Simulation summary

Formula  Space group  Method  Result
YbCu4Ga8  I4/mmm  r2SCAN meta-GGA  partial DOS of Yb 5d states at EF per eV and Yb atom 0.28; partial DOS of Yb 4f states at EF per eV and Yb atom 0.55; partial DOS of Cu 3d states at EF per eV and Cu atom 0.083; partial DOS of Ga 4s states at EF per eV and Ga atom 0.092; partial DOS of Ga 4p states at EF per eV and Ga atom 0.19
MgNiPdGa intermetallic  F-43m  r2SCAN meta-GGA  partial DOS of Ni 3d states at EF per eV and Ni atom 0.75; partial DOS of Pd 4d states at EF per eV and Pd atom 0.28; partial DOS of Ga 4s states at EF per eV and Ga atom 0.071; partial DOS of Ga 4p states at EF per eV and Ga atom 0.52
Y₈GeSb₄Se₃  R-3m  r²SCAN+rVV10  partial DOS of Y 4d states at EF per eV and Y atom 0.37; partial DOS of Ge 4s states at EF per eV and Ge atom 0.002; partial DOS of Ge 4p states at EF per eV and Ge atom 0.11; partial DOS of Sb 5s states at EF per eV and Sb atom 0.002; partial DOS of Sb 5p states at EF per eV and Sb atom 0.082; partial DOS of Se 4p states at EF per eV and Se atom 0.046
Ca₂Ag₅Zn₂ intermetallic  P4/mmm  r2SCAN meta-GGA  partial DOS of Ca 3d states at EF per eV and Ca atom 0.45; partial DOS of Ag 4d states at EF per eV and Ag atom 0.033; partial DOS of Zn 3d states at EF per eV and Zn atom 0.006
Hf9TiIn2  P4/mmm  r2SCAN meta-GGA  partial DOS of Hf 5d states at EF per eV and Hf atom 0.83; partial DOS of Ti 3d states at EF per eV and Ti atom 1.03; partial DOS of In 5s states at EF per eV and In atom 0.033; partial DOS of In 5p states at EF per eV and In atom 0.32
La2PdPtCu  P21/m  r2SCAN meta-GGA  partial DOS of La 5d states at EF per eV and La atom 0.79; partial DOS of La 4f states at EF per eV and La atom 0.079; partial DOS of Pd 4d states at EF per eV and Pd atom 0.12; partial DOS of Pt 5d states at EF per eV and Pt atom 0.13; partial DOS of Cu 3d states at EF per eV and Cu atom 0.078
Y3Ni3Zn8  Immm  r2SCAN meta-GGA  partial DOS of Y 4d states at EF per eV and Y atom 0.81; partial DOS of Ni 3d states at EF per eV and Ni atom 0.47; partial DOS of Zn 3d states at EF per eV and Zn atom 0.011
V₅MnRu₂ intermetallic  I4/mmm  r2SCAN meta-GGA  partial DOS of V 3d states at EF per eV and V atom 0.60; partial DOS of Mn 3d states at EF per eV and Mn atom 0.42; partial DOS of Ru 4d states at EF per eV and Ru atom 0.34